Compound  System  Theory  Remark  Result
a shorted capacitor of wurtzite GaN (0001) between N-ended WN(0001) electrodes  8 cation planes thick, NiAs-type WN strained to fit the film, abrupt single-domain model, planes counted from the interface that the polarization points away from  r²SCAN+rVV10  not checked against measurements; an electrode reconstructed  average cation Bader charge in cation layer 7 1.62 e; average cation Bader charge in cation layer 8 1.68 e
CoAl(001)/BaTiO3(001)/CoAl(001) capacitor (P4mm film, Co-terminated electrodes) under short-circuit boundary conditions  16 cation planes thick, ending in TiO2 below and BaO above, CsCl-type CoAl strained to fit the film, abrupt single-domain model, polarized toward the top interface, planes counted from the interface that the polarization points away from  r²SCAN+rVV10  not checked against measurements  average cation Bader charge in cation layer 7 2.30 e; average cation Bader charge in cation layer 8 1.56 e; average cation Bader charge in cation layer 9 2.30 e; average cation Bader charge in cation layer 10 1.56 e; average cation Bader charge in cation layer 11 2.30 e; average cation Bader charge in cation layer 12 1.56 e
orthorhombic (Pca2_1) Hf0.5Zr0.5O2(001) ferroelectric capacitor with W(110) electrodes at zero bias  8 cation planes thick, ordered alloy, at +1% biaxial strain, bcc W strained to fit the film, abrupt single-domain model, polarization counted from cubic fluorite, planes counted from the interface that the polarization points away from  r²SCAN+rVV10  not checked against measurements  average cation Bader charge in cation layer 7 2.66 e; average cation Bader charge in cation layer 8 2.28 e
IrAl(001)/BaTiO3(001)/IrAl(001) capacitor (P4mm film, Ir-terminated electrodes) under short-circuit boundary conditions  thickness 17 cation planes, terminated by BaO, IrAl in the CsCl structure strained to match the ferroelectric, abrupt junctions, single-domain state, plane 1 at the interface that P points away from  r²SCAN+rVV10  not checked against measurements; the electrode is strained by up to 6.2%  average cation Bader charge in cation layer 7 1.57 e; average cation Bader charge in cation layer 8 2.28 e; average cation Bader charge in cation layer 9 1.57 e; average cation Bader charge in cation layer 10 2.28 e; average cation Bader charge in cation layer 11 1.56 e; average cation Bader charge in cation layer 12 2.28 e
(001)-oriented polar orthorhombic HfO2 (space group Pca2_1) between short-circuited nitrogen-terminated WN(0001) electrodes  8 cation layers thick, NiAs-type WN strained to match the film, single domain with abrupt interfaces, polarization relative to cubic fluorite, layers numbered along the polarization direction  r²SCAN+rVV10  not checked against measurements; the electrode is strained by up to 6.7%; an electrode reconstructed  average cation Bader charge in cation layer 7 2.65 e; average cation Bader charge in cation layer 8 2.58 e
a shorted capacitor of polar (Pca21) Hf0.5Zr0.5O2 (001) between Mo(110) electrodes  8 cation planes thick, ordered alloy, bcc Mo strained to fit the film, abrupt single-domain model, polarization counted from cubic fluorite, polarized from bottom to top, with one O vacancy between cation planes 1 and 2 from the bottom, on a site that is fourfold in the bulk, one per 79 Å², neutral cell, planes counted from the interface that the polarization points away from  r²SCAN+rVV10  not checked against measurements; the defect is spread over several sites  average cation Bader charge in cation layer 7 2.66 e; average cation Bader charge in cation layer 8 2.26 e
NiAl(110)/w-AlN(0001)/NiAl(110) heterostructure under short-circuit boundary conditions  8 cation layers thick, CsCl-type NiAl strained to match the film, single domain with abrupt interfaces, layers numbered along the polarization direction  r²SCAN+rVV10  not checked against measurements; the electrode is strained by up to 6.0%  average cation Bader charge in cation layer 7 2.39 e; average cation Bader charge in cation layer 8 2.27 e
short-circuited Pd/KNbO3/Pd heterostructure (tetragonal P4mm film, all layers (001)-oriented)  17 cation planes thick, ending in NbO2, fcc Pd strained to fit the film, abrupt single-domain model, planes counted from the interface that the polarization points away from  r²SCAN+rVV10  not checked against measurements  average cation Bader charge in cation layer 7 2.85 e; average cation Bader charge in cation layer 8 0.83 e; average cation Bader charge in cation layer 9 2.85 e; average cation Bader charge in cation layer 10 0.83 e; average cation Bader charge in cation layer 11 2.85 e; average cation Bader charge in cation layer 12 0.83 e
a shorted capacitor of polar (Pca21) HfO2 (001) between Al(111) electrodes  8 cation planes thick, fcc Al strained to fit the film, abrupt single-domain model, polarization counted from cubic fluorite, planes counted from the interface that the polarization points away from  r²SCAN+rVV10  not checked against measurements; the electrode is strained by up to 7.3%  average cation Bader charge in cation layer 7 2.66 e; average cation Bader charge in cation layer 8 2.29 e
short-circuited Al/BaTiO3/Al heterostructure (tetragonal P4mm film, all layers (001)-oriented)  16 cation planes thick, ending in TiO2 below and BaO above, fcc Al strained to fit the film, abrupt single-domain model, polarized toward the top interface, polarity named as it started, planes counted from the interface that the polarization points away from  r²SCAN+rVV10  not checked against measurements; the film lost most of its polarization as it relaxed; an electrode reconstructed  average cation Bader charge in cation layer 7 2.26 e; average cation Bader charge in cation layer 8 1.55 e; average cation Bader charge in cation layer 9 2.25 e; average cation Bader charge in cation layer 10 1.55 e; average cation Bader charge in cation layer 11 2.26 e; average cation Bader charge in cation layer 12 1.56 e
short-circuited Ir/PbTiO3/Ir heterostructure (tetragonal P4mm film, all layers (001)-oriented)  17 cation planes thick, ending in TiO2, fcc Ir strained to fit the film, abrupt single-domain model, planes counted from the interface that the polarization points away from  r²SCAN+rVV10  not checked against measurements  average cation Bader charge in cation layer 7 2.30 e; average cation Bader charge in cation layer 8 1.43 e; average cation Bader charge in cation layer 9 2.30 e; average cation Bader charge in cation layer 10 1.43 e; average cation Bader charge in cation layer 11 2.30 e; average cation Bader charge in cation layer 12 1.43 e
a shorted capacitor of wurtzite ZnO (0001) between Al(111) electrodes  8 cation planes thick, fcc Al strained to fit the film, single domain, planes counted from the interface that the polarization points away from  r²SCAN+rVV10  not checked against measurements; an electrode reconstructed; an interface reacted  average cation Bader charge in cation layer 7 0.98 e; average cation Bader charge in cation layer 8 -0.23 e
tetragonal-phase (P4mm) BaTiO3(001) with SrO-terminated SrIrO3(001) top and bottom contacts shorted together  17 cation planes thick, ending in TiO2, cubic perovskite SrIrO3 strained to fit the film, abrupt single-domain model, planes counted from the interface that the polarization points away from  r²SCAN+rVV10  not checked against measurements  average cation Bader charge in cation layer 7 2.30 e; average cation Bader charge in cation layer 8 1.56 e; average cation Bader charge in cation layer 9 2.30 e; average cation Bader charge in cation layer 10 1.56 e; average cation Bader charge in cation layer 11 2.30 e; average cation Bader charge in cation layer 12 1.56 e
short-circuited Pd/PbTiO3/Pd heterostructure (tetragonal P4mm film, all layers (001)-oriented)  16 cation planes thick, ending in TiO2 below and PbO above, fcc Pd strained to fit the film, abrupt single-domain model, polarized away from the top interface, planes counted from the interface that the polarization points away from  r²SCAN+rVV10  not checked against measurements  average cation Bader charge in cation layer 7 1.44 e; average cation Bader charge in cation layer 8 2.32 e; average cation Bader charge in cation layer 9 1.44 e; average cation Bader charge in cation layer 10 2.32 e; average cation Bader charge in cation layer 11 1.44 e; average cation Bader charge in cation layer 12 2.32 e
MFM capacitor at 0 V (ferroelectric: Pca21 Hf0.5Zr0.5O2 (001), both electrodes: Ta (001))  8 cation planes thick, ordered alloy, bcc Ta strained to fit the film, abrupt single-domain model, polarization counted from cubic fluorite, planes counted from the interface that the polarization points away from  r²SCAN+rVV10  not checked against measurements  average cation Bader charge in cation layer 7 2.66 e; average cation Bader charge in cation layer 8 2.13 e
a shorted capacitor of polar (Pca21) Hf0.5Zr0.5O2 (001) between Ru(0001) electrodes  8 cation planes thick, ordered alloy, hcp Ru strained to fit the film, abrupt single-domain model, polarization counted from cubic fluorite, polarized from bottom to top, with one O vacancy in the outermost layer at the bottom interface, one per 79 Å², neutral cell, planes counted from the interface that the polarization points away from  r²SCAN+rVV10  not checked against measurements; the electrode is strained by up to 5.9%  average cation Bader charge in cation layer 7 2.67 e; average cation Bader charge in cation layer 8 2.42 e
RhAl(110)/w-GaN(0001)/RhAl(110) heterostructure under short-circuit boundary conditions  8 cation layers thick, CsCl-type RhAl strained to match the film, single domain with abrupt interfaces, layers numbered along the polarization direction  r²SCAN+rVV10  not checked against measurements; the electrode is strained by up to 7.4%  average cation Bader charge in cation layer 7 1.61 e; average cation Bader charge in cation layer 8 1.30 e
wurtzite Al0.67Sc0.33N(0001) thin-film capacitor with its top and bottom Pt(111) electrodes shorted together  8 cation planes thick, ordered alloy with zigzag chains of the rarer cation, fcc Pt strained to fit the film, abrupt single-domain model, with 2/3 N added for each outermost cation at its top interface, polarized toward the top interface, planes counted from the interface that the polarization points away from  r²SCAN+rVV10  not checked against measurements  average cation Bader charge in cation layer 7 2.23 e; average cation Bader charge in cation layer 8 2.23 e
(001)-oriented polar orthorhombic Hf0.5Zr0.5O2 (space group Pca2_1) between short-circuited zirconium-terminated ZrB2(0001) electrodes  8 cation planes thick, ordered alloy, AlB2-type ZrB2 strained to fit the film, abrupt single-domain model, polarization counted from cubic fluorite, planes counted from the interface that the polarization points away from  r²SCAN+rVV10  not checked against measurements; the film became distorted at an interface  average cation Bader charge in cation layer 7 2.54 e; average cation Bader charge in cation layer 8 2.00 e
wurtzite AlN(0001) thin-film capacitor with its top and bottom Cr(110) electrodes shorted together  8 cation planes thick, bcc Cr strained to fit the film, abrupt single-domain model, planes counted from the interface that the polarization points away from  r²SCAN+rVV10  not checked against measurements  average cation Bader charge in cation layer 7 2.39 e; average cation Bader charge in cation layer 8 2.15 e
orthorhombic (Pca2_1) Hf0.5Zr0.5O2(001) ferroelectric capacitor with Pd(111) electrodes at zero bias  fcc palladium strained onto a cation-ordered film of 8 cation planes, sharp-interface monodomain model, polarization relative to the cubic CaF₂-type structure, first plane at the tail of the polarization vector  r²SCAN+rVV10  not checked against measurements; the electrode is strained by up to 5.4%  average cation Bader charge in cation layer 7 2.67 e; average cation Bader charge in cation layer 8 2.47 e
a shorted capacitor of wurtzite Al0.67Sc0.33N (0001) between Al(111) electrodes  8 cation planes thick, ordered alloy with zigzag chains of the rarer cation, fcc Al strained to fit the film, abrupt single-domain model, with 1/3 O added for each outermost cation at its top interface, polarized away from the top interface, planes counted from the interface that the polarization points away from  r²SCAN+rVV10  not checked against measurements; an electrode reconstructed  average cation Bader charge in cation layer 7 2.23 e; average cation Bader charge in cation layer 8 2.07 e
wurtzite-structured AlN(0001) thin film with rhenium (0001) top and bottom electrodes shorted together  8 cation planes thick, hcp Re strained to fit the film, abrupt single-domain model, planes counted from the interface that the polarization points away from  r²SCAN+rVV10  not checked against measurements  average cation Bader charge in cation layer 7 2.39 e; average cation Bader charge in cation layer 8 2.28 e
orthorhombic (Pca2_1) ZrO2(001) ferroelectric capacitor with Ag(111) electrodes at zero bias  8 cation planes thick, fcc Ag strained to fit the film, abrupt single-domain model, polarization counted from cubic fluorite, planes counted from the interface that the polarization points away from  r²SCAN+rVV10  not checked against measurements; the electrode is strained by up to 5.3%  average cation Bader charge in cation layer 7 2.68 e; average cation Bader charge in cation layer 8 2.51 e
short-circuited ZrN(111)/GaN(0001)/ZrN(111) capacitor with a wurtzite film and N-terminated electrodes  8-cation-layer film, NaCl-type ZrN coherently strained to it, single domain, atomically abrupt interfaces, polarization pointing from layer 1 to the last layer  r²SCAN+rVV10  not checked against measurements  average cation Bader charge in cation layer 7 1.62 e; average cation Bader charge in cation layer 8 1.63 e